First-principles data

Within r²SCAN, a Zn atom (bonded to 4 O at 1.92 to 1.99 Å) in amorphous In-Zn oxide (In:Zn = 2:1) (defect-free, quenched sample 4) (remark: such values missed their lab check; a learned potential made the glass) is found to have a ⁶⁷Zn C_Q of -8.3 MHz and a quadrupolar asymmetry of 0.73.

The point defect Ce_{Hf} in ordered Hf0.5Zr0.5O2 (P21, #4) (ordered phase of the alloy) was studied in HSE06 (remark: this charge state isn't settled), where its d_min(Ce–O), q = +2 equals 2.11 Å, its cerium displacement from the lattice site in the +2 charge state equals 0.11 Å, its d_min(Ce–O), q = 0 equals 2.11 Å, its cerium displacement from the lattice site in the 0 charge state equals 0.10 Å, its d_min(Ce–O), q = -1 equals 2.20 Å and its cerium displacement from the lattice site in the -1 charge state equals 0.12 Å.

a single quintuple layer of Ga2Se2Te in the α-In2Se3 type with Se-Ga-Te-Ga-Se atomic sheets from the bottom (in a form that is polar, but stacked as AbBaC, on its own relaxed lattice) was studied in r²SCAN (remark: not checked against measurements; rough, as the gap is nearly or fully closed; the gap closes away from the polar form, so it's sensitive to the k-mesh; the polar form is unstable), where its ΔE_tot w.r.t. the polar polymorph equals -2.27 meV per 5-atom cell.

NbAl3 (I4/mmm) (D022 structure, in tension along [100], other stresses relaxed) was studied in r²SCAN, where its true stress σ at a tensile strain of 1% equals 2.24 GPa, its true stress σ at a tensile strain of 2.5% equals 5.53 GPa, its true stress σ at a tensile strain of 5% equals 10.7 GPa, its true stress σ at a tensile strain of 7.5% equals 15.4 GPa, its true stress σ at a tensile strain of 10% equals 19.5 GPa and its true stress σ at a tensile strain of 12.5% equals 22.8 GPa.

the gas-phase ion-pair formation e⁻ + Y(NMe2)3 → Y(NMe2)2⁺ + NMe2⁻ + e⁻ was studied in r2SCAN-D4//ωB97X-D3(BJ) (remark: not checked against measurements), where its thermodynamic energy threshold E_thr at 0 K equals 8.00 eV.

Within r2SCAN+rVV10, polar orthorhombic (Pca21) HfO2 with N on 3.12% of the anion sites and compensating vacancies on 1.56% of the O sites (clamped to the polar phase's (001) plane at -2% biaxial strain, in its own lowest orientation, Hf32O61N2 cell) is found to have an effective coordination number of hafnium of 6.7, a mean bond distance of Hf to its bonded neighbours of 2.128 Å, an effective coordination number of oxygen of 3.4, a mean bond distance of O to its bonded neighbours of 2.127 Å, an effective coordination number of nitrogen of 3.8 and a mean bond distance of N to its bonded neighbours of 2.119 Å.

Within rev-vdW-DF2, the band of the antisymmetric B-O stretch of OH bonded to B (one mode per cell) at the reacting site before the step B-O-H* + Hf(NMe2)4 → B-O-Hf(NMe2)3* + HNMe2 (earlier: BCl3 binds at O-H and loses Cl as HCl, then H2O replaces the grafted group's Cl with OH, releasing HCl (twice)) on hydroxylated α-cristobalite SiO2(101) (single silanols, 4.9 OH/nm²) (simulation cell of 1.6 nm²) (remark: not checked against measurements) is found to have an IR band intensity per simulation cell (electric field along the surface normal) of 7.9 km/mol.

In impurity in hafnium nitride (HfN) (Fm-3m, #225) (rich limits from the elemental reference phases or the onset of spontaneous vacancy formation, neglecting secondary compound phases) was studied in optB86b-vdW on r2SCAN geometries (remark: the same calculation in r2SCAN missed its lab check), where its activation energy for Hf-vacancy-mediated diffusion at equilibrium under Hf-rich conditions, referenced to the most stable site equals 6.10 eV, its equilibrium Ea for N-vacancy-assisted diffusion from the ground-state site, Hf-rich equals 5.47 eV, its equilibrium Ea for Hf-vacancy-assisted diffusion from the ground-state site, N-rich equals 4.44 eV and its activation energy for N-vacancy-mediated diffusion at equilibrium under N-rich conditions, referenced to the most stable site equals 10.45 eV.

Within PBEsol, Sc-doped polar orthorhombic HfO2 (Pca2₁) with Sc on 12.5% of cation sites and charge-compensating vacancies on 3.12% of O sites (Hf28Sc4O62 SQS (one configuration), (001) film, in-plane strain 0% biaxial, single domain, long axis labelled 1, polarization axis labelled 3 with its sense taken from the fluorite parent) (remark: not checked against measurements) is found to have a 33 component of the piezoelectric stress tensor e of -0.87 C/m², a 31 component of the piezoelectric stress tensor e of -0.74 C/m², a 32 component of the piezoelectric stress tensor e of -0.96 C/m², a 15 component of the piezoelectric stress tensor e of -0.04 C/m² and a 24 component of the piezoelectric stress tensor e of 0.61 C/m².

Within r2SCAN+rVV10, a substrate-free ZrO2 film 8 cation layers thick, cut parallel to the (112) plane of the tetragonal P42/nmc crystal (O exchanged for NH on both surfaces at 1 per 37 Å² each, indexed to lattice parameters 3.6, 3.6 and 5.2 Å) (remark: not checked against measurements; the bare film is only metastable; sensitive to the arrangement of H) is found to have a shift in bulk-based ionization potential from the bare-slab value (averaged over both surfaces) of -0.55 eV.

Within LDA, layered hexagonal (held flat) AlN with Y on 8.33% of the cation sites (clamped to the wurtzite phase's (0001) plane at 0% biaxial strain, one quasi-random Al44Y4N48 cell) (remark: not checked against measurements) is found to have a unit-cell dimension a of 3.149 Å and a lattice constant c of 4.454 Å.

Within r2SCAN-D4/SMD//B3LYP-D4, the aqueous cleavage of the Si-Ge bond of Si(OH)3-GeH3 (a cluster model of SiGe) by F⁻ with NH4⁺ (3 further explicit waters, etchant at 1 mol/L, its parts already together, associative path) (remark: this method missed its lab check; ωB97M-V's barriers for Ge and SiGe are far above those from measured etch rates) is found to have an effective activation Gibbs energy at 25 °C (maximum rise above the lowest preceding minimum, reactants included) of 33.8 kJ mol⁻¹ and a log10 of the pseudo-first-order Eyring rate constant per bond in s⁻¹ at 25 °C and 1 mol/L preassociated etchant of 6.9.

polar orthorhombic (Pca21) ZrO2 with Ce on 12.5% of the cation sites ((001)-oriented film at -2% biaxial strain, single Zr28Ce4O64 special quasirandom structure) was studied in r2SCAN+rVV10, where its average Bader charge of O equals -1.32 e.

the reaction Ru(cymene)(chd)(g) + 2/3 O3(g) → Ru(s) + cyclo[C(C(CH2)(CH3))CHCHC(CH3)CHCH](g) + C6H6(g) + 2 H2O(g) (chd: 1,3-cyclohexadiene, cymene: p-cymene) was studied in r2SCAN+rVV10//rev-vdW-DF2 (remark: this method missed its lab check, putting depositions too far uphill), where its electronic contribution to the reaction energy equals -5.44 eV, its ΔG at 200 °C with each gas at 1 bar equals -7.40 eV, its ΔG at 300 °C with each gas at 1 bar equals -7.79 eV and its ΔG at 400 °C with each gas at 1 bar equals -8.17 eV.

Within HSE06 on r2SCAN geometries, an O atom (bonded to 1 In and 3 Zn; 2.61 Å from the defect) at an O vacancy holding one H (charge -1; as H on metal; the missing O was bonded to 3 In; nearest metals In at 1.9 Å, In at 2.0 Å, In at 3.4 Å, In at 3.5 Å and Zn at 3.5 Å) in amorphous In-Zn mixed oxide with a molar In-to-Zn ratio of 5:1 (remark: such values missed their lab check; a learned potential made the glass; it may ionize in a larger cell; metals trap two of the electrons, and in HSE06 such forms are almost never as stable as charge +1) is found to have a ¹⁷O quadrupolar coupling constant C_Q of -2.65 MHz.

Within r2SCAN on HSE06 geometries, the (Zn_{Al}–v_{Al}) defect complex in aluminum nitride (AlN) (charge 0, spin 1, about Cs symmetry, nucleus: N with 2 Al at 1.85 Å and 1 Zn at 1.98 Å, 3.51 Å from the atom with the most spin) (remark: the ground state is unsure; may be spin-contaminated; in a test radical the isotropic part was over 25% off the all-electron value) is found to have an a_iso(¹⁴N) of -20.5 MHz and a ¹⁴N anisotropic hyperfine constant b (A∥ = a + 2b) of -16.7 MHz.

Within r2SCAN-D4//ωB97X-D3(BJ), the gas-phase dissociative electron attachment e⁻ + VH(OEt)3 → VH(OEt)2 + OEt⁻ (remark: not checked against measurements) is found to have a thermodynamic energy threshold E_thr at 0 K of 2.01 eV.

Within HSE06 on r2SCAN geometries, a Ga atom (bonded to 5 O at 1.86 to 2.05 Å) in amorphous In-Ga oxide (In:Ga = 2:1) (defect-free, quenched sample 8) (remark: such values missed their lab check; a learned potential made the glass) is found to have a ⁷¹Ga QCC (C_Q) of -9.2 MHz.

Within r2SCAN on r2SCAN+rVV10 geometries, a free-standing (101) film of 6 cation layers cut from tetragonal (P42/nmc) HfO2 (indexed on a 3.6 × 3.6 × 5.2 Å cell, with 2 H2O taken up on each face, doped with 1 La for Hf and 1 interstitial H per 45 Å² cell, dopants in the second cation layer at the face with the lower vacuum level before doping) (remark: not checked against measurements; the doped film is only metastable) is found to have an energy of solution of hexagonal La2O3 with uptake of H2O and formation of monoclinic HfO2 of -0.355 eV per La.

gaseous GaBr3(OMe2) (name: tribromo(dimethyl ether)gallium) was studied in G0W0@ωB97X-D3(BJ)//ωB97X-D3(BJ) (remark: not checked against measurements), where its binding energy of occupied level 8, counted from the highest, with levels of like energy grouped equals 13.8 eV, its binding energy of occupied level 9, counted from the highest, with levels of like energy grouped equals 15.0 eV, its binding energy of occupied level 10, counted from the highest, with levels of like energy grouped equals 15.2 eV, its binding energy of occupied level 11, counted from the highest, with levels of like energy grouped equals 15.7 eV, its binding energy of occupied level 12, counted from the highest, with levels of like energy grouped equals 17.8 eV and its binding energy of occupied level 13, counted from the highest, with levels of like energy grouped equals 17.9 eV.

the gas-phase dissociation Nb(tBu)F4 → Nb(tBu)F3 + F was studied in PBE0-D3(BJ)//ωB97X-D3(BJ) (remark: not checked against measurements), where its BDE(0 K) equals 5.20 eV.

Within HSE06, the (Li_{Ga}–Zn_{Ga}) defect complex in gallium nitride (GaN) (M_tot = 2 μ_B at q = -1, M_tot = 1 μ_B at q = -2) (remark: the pair isn't bound at some charges; such values missed their lab check) is found to have an effective vibrational quantum ħΩ at charge -1 along the generalized coordinate Q between charge states -1 and -2 of 35 meV, an E_rel (q = -2, from the q = -1 geometry) of 0.76 eV, a Huang–Rhys factor for lattice relaxation after the charge-state change -1 → -2, evaluated in charge state -2 of 16, an effective vibrational quantum ħΩ at charge -2 along the generalized coordinate Q between charge states -1 and -2 of 43 meV and a PL band width W(0 K) for electron capture by the -1 state of 0.45 eV.

Within r2SCAN ΔSCF on r2SCAN+rVV10 geometries, a surface Co atom (bonded to 7 Si, and to Hf of the adsorbate; 0.6 Å below the adsorbate-free surface's top heavy atom; one of 3 alike) beside intact adsorbed HfCp(NMe2)3 on clean Si-Co-Si trilayer-terminated CoSi2(111) (0.91 nm⁻² coverage) (remark: its lab check passed, but had no case like this; partly dissociated, with a bond stretched by over 18%) is found to have a ΔEB(Co 2p3/2) relative to the substrate line of -0.14 eV, a Co 2p3/2 XPS shift due to initial-state effects, measured from the substrate's own peak of -0.06 eV and a ΔBE_final(Co 2p3/2) vs. substrate peak of -0.08 eV.

A C atom (in C3H9Si; bonded to 3 H and Si; one of 3 alike) of reacted SiMe3Cl (split into C3H9Si (on O) and Cl (on Ga)) on (010)-oriented β-Ga2O3 with a hydroxylated surface (terminal OH: 5.8 × 10¹⁴ cm⁻², bridging OH: 5.8 × 10¹⁴ cm⁻²) (0.73 nm⁻² coverage) was studied in PBEsol ΔSCF on r2SCAN+rVV10 geometries (remark: its lab check passed, but had no case like this; other products may be lower), where its C 1s binding energy (referenced to the vacuum level of the adsorbate-free surface, calibrated to one measured line) equals 289.38 eV.